First-principles data

## ZrAl2Ge [I4/mmm], (112) surface
r2SCAN meta-GGA results
surface energy σ: 0.9 J/m²

## La2NiC [Cmcm], (021) surface, no spin
DFT-LDA results
surface energy σ: 1.0 J/m²

## Sr3WO6 [Cc], (010) surface
r2SCAN meta-GGA results
surface energy σ: 0.9 J/m²

## Ge3Ir2S3 [#148], (10-11) face
r2SCAN meta-GGA results
remark: may be polar
surface energy σ: 1.2 J/m²

## thorium molybdate (ThMo2O8) [#14], (012) face
r2SCAN meta-GGA results
surface energy σ: 0.5 J/m²

## ordered Sn0.1Ge0.9 [#13], (11-2) face
r²SCAN+rVV10 results
surface energy σ: 1.2 J/m²

## β-lithium orthovanadate, (010) face
r²SCAN+rVV10 results
surface energy σ: 0.6 J/m²

## Ba4Sr3LaIr4Ta4O24 [P-43m], (210) surface
r2SCAN meta-GGA results
surface energy σ: 1.1 J/m²

## Au2SiO3 [#76], (110) face
r2SCAN meta-GGA results
remark: may be polar
surface energy σ: 0.5 J/m²

## KNaGe2O5 [#14], (001) face
r2SCAN meta-GGA results
surface energy σ: 0.3 J/m²

## CaFe2Pt [Cmcm], (010) surface
r2SCAN meta-GGA results
surface energy σ: 0.6 J/m²

## CaLaPd6B (calcium lanthanum palladium boride) [#216], (331) face
r2SCAN meta-GGA results
surface energy σ: 1.4 J/m²

## SrSb3S3Br5 [#1], (20-1) face
r²SCAN+rVV10 results
surface energy σ: 0.2 J/m²

## LuTi8O6 (lutetium titanium oxide) [#10], (102) face
r2SCAN meta-GGA results
surface energy σ: 1.6 J/m²

## W2Re3O2N8H5 [#1], (11-1) face
r²SCAN+rVV10 results
remark: may be polar
surface energy σ: 2.3 J/m²

## NaSr3SbO6 [#15], (010) face
r2SCAN meta-GGA results
surface energy σ: 0.8 J/m²

## Zn4PtO6 (zinc platinum oxide) [#71], (001) face
r2SCAN meta-GGA results
surface energy σ: 0.9 J/m²

## MgIr2PtGe2 (magnesium iridium platinum germanide) [#62], (102) face
r2SCAN meta-GGA results
surface energy σ: 1.4 J/m²

## KBa7V4O16TeI [#8], (31-1) face
r2SCAN meta-GGA results
surface energy σ: 0.5 J/m²

## NaCoTiO4 [P21/m], (010) surface, another cut, no spin
r2SCAN meta-GGA results
remark: may be polar
surface energy σ: 1.4 J/m²

## Cr3O5 (chromium oxide) [#63], (011) face
r2SCAN meta-GGA results
surface energy σ: 1.3 J/m²

## IrPt3Si2 (iridium platinum silicide) [#115], (110) face
r2SCAN meta-GGA results
surface energy σ: 2.1 J/m²

## Y2C3Te [#12], (11-2) face
r²SCAN+rVV10 results
surface energy σ: 0.6 J/m²

## intermetallic Sc5Hf2Ta3Os10 [#139], (001) face
r2SCAN meta-GGA results
surface energy σ: 3.2 J/m²